| Crystal | Space group | System | Method | Remark | Energy of formation [eV] |
|---|---|---|---|---|---|
| rhombohedral GeSi₉ | R3m | neutral vacancy on the silicon sublattice (VSi) (site 6 of 9), 40-atom cell, Ge-rich | DFT (PBEsol) | doubtful | 3.11 |
| CuPt-ordered GaInSb₂ | - | neutral gallium antisite on the antimony site (GaSb) (next to 1 Ga and 3 In), 28-atom cell, from the pure elements | SevenNet-0 (machine-learned potential) | - | 0.69 |
| GaGeTe | - | neutral vacancy on the tellurium sublattice (VTe) in a sheet, 24-atom cell, from the pure elements | DFT (PBEsol) | - | 2.49 |
| tetragonal Ba₃O₇Zr₂ | I4/mmm | neutral vacancy on the oxygen sublattice (VO) (site 2 of 3), 24-atom cell, from the pure elements | r2SCAN+rVV10 | doubtful: it includes the strain energy of another functional's geometry | 6.96 |
| rhombohedral BrCa₂N | R3̄m | neutral bromine self-interstitial (Brᵢ), under +2.25% of biaxial strain in the (0001) plane (on the ordered crystal's own axes), 28-atom cell, from the pure elements | DFT (r2SCAN) | doubtful: it includes the strain energy of another functional's geometry | 2.73 |
| rhombohedral AsGa₂Sb | R3m | neutral vacancy on the gallium sublattice (VGa) (next to 4 As), 32-atom cell, from the pure elements | PET-OMAD-S (machine-learned potential) | - | 2.77 |
| monoclinic S₄TiZr | P2₁/m | neutral vacancy on the zirconium sublattice (VZr), 24-atom cell, from the pure elements | DFT (PBEsol) | - | 6.22 |
| orthorhombic Al₁₁Ga | Amm2 | neutral vacancy on the aluminum sublattice (VAl) (site 7 of 8), 36-atom cell, Ga-rich | DFT (PBEsol) | doubtful | 0.69 |
| monoclinic AsIn₅P₄ | Cm | neutral arsenic antisite on the indium site (AsIn) (site 2 of 5), 30-atom cell, from the pure elements | PBE+D3 | doubtful: it includes the strain energy of another functional's geometry | 1.76 |
| Ti2AlC MAX phase | P63/mmc | neutral Al vacancy, 32-atom cell, from the pure elements | DFT (PBE) | - | 2.87 |
| alpha-GaN | - | neutral interstitial oxygen (Oᵢ), 36-atom cell, Ga-rich | DFT (PBEsol) | - | 1.71 |
| B20 NiSi | P2₁3 | neutral interstitial nitrogen (Nᵢ), 32-atom cell, Ni-rich | DFT (r2SCAN) | - | 1.58 |
| cubic FLi | Fm3̄m | neutral lithium self-interstitial (Liᵢ), 54-atom cell, Li-rich | PBE+D3(BJ) | doubtful: it includes the strain energy of another functional's geometry | 4.75 |
| tetragonal AsGa₃P₂ | P4̄m2 | neutral phosphorus antisite on the arsenic site (PAs), 24-atom cell, from the pure elements | DFT (PBEsol) | - | -0.20 |
| trigonal C₃Ge₂Pb | P3m1 | neutral vacancy on the germanium sublattice (VGe) (site 2 of 2), 24-atom cell, from the pure elements | PET-OMat-S (machine-learned potential) | - | 3.92 |
| tetragonal CGeSi₂ | P4̄m2 | neutral vacancy on the carbon sublattice (VC), 32-atom cell, from the pure elements | SCAN | doubtful: it includes the strain energy of another functional's geometry | 1.13 |
| tetragonal GaP | I4̄m2 | neutral vacancy on the gallium sublattice (VGa), under +1.2% of biaxial strain in the (001) plane, 32-atom cell, P-rich | SevenNet-l3i5 (machine-learned potential) | - | 2.27 |
| hexagonal Ta5Si3 | P63/mcm | neutral N interstitial, 32-atom cell, Ta-rich | DFT (PBE) | - | -3.27 |
| In2Ga3AlN6 | P3m1 | neutral N vacancy (site 1 of 6), 48-atom cell, from the pure elements | optB88-vdW | doubtful: it includes the strain energy of another functional's geometry | 2.86 |
| tetragonal C₃Si₂ | I4̄m2 | neutral vacancy on the carbon sublattice (VC) (site 4 of 4), 50-atom cell, C-rich | DFT (PBEsol) | - | 3.22 |
| GeSb2Se2Te2 | R3m | neutral Ge vacancy, 28-atom cell, from the pure elements | rev-vdW-DF2 | - | 1.39 |
| spinel Cr₂FeO₄ | - | neutral vacancy on the iron sublattice (VFe), 28-atom cell, from the pure elements | DFT (PBEsol) | - | -0.17 |
| Al5N2P2As | R3m | neutral N vacancy (site 1 of 2), 30-atom cell, from the pure elements | AM05 | doubtful: it includes the strain energy of another functional's geometry | 3.49 |
| cubic BiF₆Na | Fm3̄m | neutral vacancy on the sodium sublattice (VNa), 32-atom cell, from the pure elements | MACE-MPA-0 (machine-learned potential) | - | 6.46 |